Simulation summary

HgBaKSb (space group P-43m, cubic) / TASK / onset of strong absorption (10 per μm) 1.953 eV / reflectance at 589 nm 44.09 % / refractive index at 589 nm 4.601 / refractive index at 193 nm 1.892 / extinction coefficient at 193 nm 1.125
RhNi<sub>4</sub> (space group I4/m, tetragonal) / DFT-r2SCAN / net moment 0.78 μB per atom
SmAgPb (space group P63mc), +1.5% shear strain between [1-100] and [0001] / PET-OMat-S (machine-learned potential) / energy relative to the unstrained cell 0.747 meV/atom / shear stress 0.604 GPa
Nb<sub>2</sub>O<sub>5</sub> (space group Pmma, orthorhombic), (001) biaxial strain, ε<sub>∥</sub> = +2%, ε<sub>⊥</sub> = 0 / DFT-HSE06 / computed band gap 2.56 eV [measured: unstrained Nb2O5 (amorphous): band gap 3.4 eV]
In<sub>2</sub>NP (space group R3m, rhombohedral), P = 8 GPa / DFT-PBEsol / volume 18.6 Å³ per atom
C<sub>4</sub>H<sub>5</sub>N<sub>3</sub>O<sub>5</sub> (space group P-1, triclinic), P = 2 GPa / r²SCAN+D3(BJ) (remark: doubtful) / hole mass (harmonic mean over directions) 2.950 m_e
Sn2TiGe3Se12 (space group P1) / DFT-PBEsol / hole mass (harmonic mean over directions) 0.822 m_e
Cs2CuIrCl6 (space group No. 225) / HSE03 / computed band gap 1.73 eV
Sn<sub>2</sub>Al<sub>4</sub>FeSc<sub>2</sub> (space group I4/mmm, tetragonal) / DFT-HSE06 / volume 18.7 Å³ per atom
Xe (space group Im-3m, cubic) / HSE06+BSE / binding energy of the lowest direct exciton 1.556 eV / energy of the lowest bright exciton 5.822 eV / refractive index at 589 nm with excitons 1.590 [measured: Xe (solid, Fm-3m): exciton binding energy 1 eV (Frenkel exciton, gap minus lowest exciton energy), refractive index 1.485 (at 589 nm, 80 K)]
Ta<sub>2</sub>Sr<sub>2</sub>O<sub>7</sub> (space group C2/m, monoclinic) / DFT-PBEsol / hole mass (harmonic mean over directions) 1.635 m_e / shear modulus (Hill average) 25.45 GPa / Young's modulus (Hill average) 69.75 GPa / Poisson's ratio (Hill average) 0.370 / longitudinal speed of sound in a polycrystal 4.723 km/s
CoPt6In (space group P4/mmm) / DFT-PBEsol (remark: not the ground state) / lowest optical phonon at the zone centre (negative if imaginary) 76.72 cm⁻¹
Mg2CdZnTe4 (space group I-42m) / DFT-r2SCAN / energy of formation -0.80 eV per atom
AlMo<sub>4</sub>GeC<sub>2</sub> (space group P-6m2, hexagonal), with the lattice vectors of Nb<sub>4</sub>AlGeC<sub>2</sub> / DFT (LDA) / computed band gap 0.00 eV
MgFeMnV (space group F-43m, cubic) / DFT-PBEsol (remark: doubtful) / density 6.191 g/cm³ / mean distance to the nearest neighbour 2.531 Å / lattice constant a 5.844 Å / mean distance from the Mg site to its 8 nearest neighbours 2.531 Å
GaAlSSe<sub>2</sub> (space group P4<sub>3</sub>, tetragonal) / DFT-r2SCAN / volume 27.4 Å³ per atom
Zr5Cu3 (space group P4/mmm), +1% biaxial strain in the (001) plane / DFT-r2SCAN / reflectance at 589 nm 56.17 % / refractive index at 589 nm 3.097 / extinction coefficient at 589 nm 3.388 / refractive index at 193 nm 1.175 / extinction coefficient at 193 nm 1.992
β-WB (space group Cmcm), -1.6% uniaxial strain along [010] / DFT-PBEsol / density of states within about 0.2 eV of the Fermi level 0.386 states/eV per atom / mean Fermi velocity 6.671 10⁵ m/s / energy relative to the unstrained cell 3.206 meV/atom / uniaxial stress, positive in tension -6.674 GPa
TlAuPd<sub>2</sub> (space group Fm-3m, cubic) / SCAN / density of states within about 0.4 eV of the Fermi level 0.407 states/eV per atom
Li3AsSSe3 (space group Cm) / DFT-r2SCAN / lattice constant a 8.312 Å / lattice constant b 8.280 Å / lattice constant c 6.752 Å / density 3.307 g/cm³ / mean distance to the nearest neighbour 2.333 Å
PtCo<sub>3</sub>Nb<sub>4</sub>Si<sub>8</sub> (space group I-42m, tetragonal) / DFT-PBEsol / energy of formation -0.61 eV per atom
AuCuCe<sub>2</sub>O<sub>2</sub>S<sub>2</sub> (space group P2<sub>1</sub>/m, monoclinic) / DFT-r2SCAN / net moment 0.17 μB per atom
TiZr<sub>2</sub>Ge<sub>6</sub> (space group C222, orthorhombic) / HSEsol / density of states within about 0.2 eV of the Fermi level 0.340 states/eV per atom
C<sub>14</sub>H<sub>12</sub>F<sub>4</sub>I<sub>2</sub>N<sub>2</sub> (space group P2<sub>1</sub>/c, monoclinic) / r²SCAN-L / computed band gap 3.43 eV